{"compound": "monoclinic ZrO2", "space_group": "P21/c", "system": "Ga on Zr's site next to Ti on Zr's site, charge -1", "method": "DFT-r2SCAN", "Bader charge of Zr (one atom 2.9 Å from the defect's centre) [e]": 2.66, "Bader charge of O (one atom 3.1 Å from the defect's centre, the lower in value of 2 sorts there) [e]": -1.33, "Bader charge of O (one atom 3.1 Å from the defect's centre, the higher in value of 2 sorts there) [e]": -1.24, "Bader charge of O (one atom 3.8 Å from the defect's centre, the lower in value of 2 sorts there) [e]": -1.33, "Bader charge of O (one atom 3.8 Å from the defect's centre, the higher in value of 2 sorts there) [e]": -1.27, "Bader charge of O (one atom 3.9 Å from the defect's centre) [e]": -1.31}